- SrIn(BF4)F2 [P1]: r2SCAN+rVV10 and r2SCAN (remark: signs depend on the cell's orientation) piezo constant e31 0.06 C/m², piezo constant e32 0.28 C/m², piezo constant e33 0.20 C/m², piezo constant e34 0.08 C/m², piezo constant e35 -0.08 C/m², piezo constant e36 -0.16 C/m²
- InRh5S8 [F-43m]: PBEsol+U (remark: signs depend on the cell's orientation) piezo constant e14 -0.13 C/m²
- Cu4TiTe4 [I-42m]: r2SCAN (remark: signs depend on the cell's orientation) piezo constant e14 0.12 C/m², piezo constant e36 0.05 C/m²
- Al2TeSe2 [I41md]: r2SCAN+rVV10 and r2SCAN (remark: signs depend on the cell's orientation) piezo constant e15 -0.08 C/m², piezo constant e31 -0.11 C/m², piezo constant e33 0.04 C/m²
- wurtzite CuI [P63mc]: r2SCAN+rVV10 and r2SCAN (remark: signs depend on the cell's orientation) piezo constant e15 -0.04 C/m², piezo constant e31 -0.08 C/m², piezo constant e33 0.10 C/m²
- La4Bi2O9 [P1]: r2SCAN (remark: signs depend on the cell's orientation) piezo constant e11 -0.84 C/m², piezo constant e12 -0.81 C/m², piezo constant e13 -0.52 C/m², piezo constant e14 0.60 C/m², piezo constant e15 -0.09 C/m², piezo constant e16 0.03 C/m²
- GeAs4Se8 [F-43m]: r2SCAN+rVV10 and r2SCAN (remark: signs depend on the cell's orientation) piezo constant e14 -0.26 C/m²
- NbO2F [Cc]: r2SCAN (remark: signs depend on the cell's orientation) piezo constant e31 -0.30 C/m², piezo constant e32 0.33 C/m², piezo constant e33 -1.34 C/m², piezo constant e35 -1.15 C/m²
- CdAl4As4Se [R3m]: r2SCAN (remark: signs depend on the cell's orientation) piezo constant e15 0.00 C/m², piezo constant e22 0.01 C/m², piezo constant e31 0.01 C/m², piezo constant e33 0.06 C/m²
- Ag2ZnSiS4 [Pc]: r2SCAN (remark: signs depend on the cell's orientation) piezo constant e31 0.02 C/m², piezo constant e32 -0.02 C/m², piezo constant e33 0.04 C/m², piezo constant e35 0.17 C/m²
- Co4B6O13 [I-43m]: r2SCAN+U and HSE06 (remark: signs depend on the cell's orientation) piezo constant e14 -0.12 C/m²
- CdInPSe [R3m]: r2SCAN+rVV10 and r2SCAN (remark: signs depend on the cell's orientation) piezo constant e15 -0.07 C/m², piezo constant e22 -0.10 C/m², piezo constant e31 -0.09 C/m², piezo constant e33 0.17 C/m²
- AgPtAsS2 [Cmc21]: r2SCAN (remark: signs depend on the cell's orientation) piezo constant e15 0.24 C/m², piezo constant e24 0.24 C/m², piezo constant e31 0.38 C/m², piezo constant e32 -0.03 C/m², piezo constant e33 -0.52 C/m²
- KAg2PS4 [I-42m]: r2SCAN (remark: signs depend on the cell's orientation) piezo constant e14 -0.07 C/m², piezo constant e36 -0.12 C/m²
- ZnO (zinc(II) oxide) [F-43m]: r2SCAN (remark: signs depend on the cell's orientation) piezo constant e14 0.86 C/m²
- As2Te2O9 [Cc]: r2SCAN (remark: signs depend on the cell's orientation) piezo constant e31 -0.01 C/m², piezo constant e32 -0.28 C/m², piezo constant e33 0.37 C/m², piezo constant e35 -0.17 C/m²
- Ge2O3(SO4) [Pmn21]: r2SCAN+rVV10 and r2SCAN (remark: signs depend on the cell's orientation) piezo constant e15 0.27 C/m², piezo constant e24 0.09 C/m², piezo constant e31 -0.06 C/m², piezo constant e32 -0.01 C/m², piezo constant e33 0.40 C/m²
- YSnF7 [P21]: r2SCAN (remark: signs depend on the cell's orientation) piezo constant e34 0.02 C/m², piezo constant e36 -0.05 C/m²
- NH4NaPO3F·H2O [Pc]: r2SCAN+rVV10 and r2SCAN (remark: signs depend on the cell's orientation) piezo constant e31 -0.03 C/m², piezo constant e32 0.02 C/m², piezo constant e33 -0.02 C/m², piezo constant e35 -0.15 C/m²
- CaLaFeWO6 [P1]: r2SCAN+U and HSE06 (remark: signs depend on the cell's orientation) piezo constant e11 -0.01 C/m², piezo constant e12 -0.25 C/m², piezo constant e13 -0.16 C/m², piezo constant e14 -0.12 C/m², piezo constant e15 0.09 C/m², piezo constant e16 -0.04 C/m²
- BiSnBS4 [P21]: r2SCAN+rVV10 and r2SCAN (remark: signs depend on the cell's orientation) piezo constant e34 -0.02 C/m², piezo constant e36 -0.01 C/m²
- BaMg2Ga2N4 [Cm]: r2SCAN (remark: signs depend on the cell's orientation) piezo constant e31 0.09 C/m², piezo constant e32 -0.37 C/m², piezo constant e33 0.23 C/m², piezo constant e35 0.00 C/m²
- FeSc2TiO6 [P1]: r2SCAN+U and HSE06 (remark: signs depend on the cell's orientation) piezo constant e31 -0.93 C/m², piezo constant e32 -0.75 C/m², piezo constant e33 -1.11 C/m², piezo constant e34 0.00 C/m², piezo constant e35 -0.30 C/m², piezo constant e36 0.11 C/m²
- Bi6TiV2O16 [C2]: r2SCAN (remark: signs depend on the cell's orientation) piezo constant e14 0.12 C/m², piezo constant e16 -0.04 C/m², piezo constant e21 1.40 C/m², piezo constant e22 2.24 C/m², piezo constant e23 1.08 C/m², piezo constant e25 -0.19 C/m²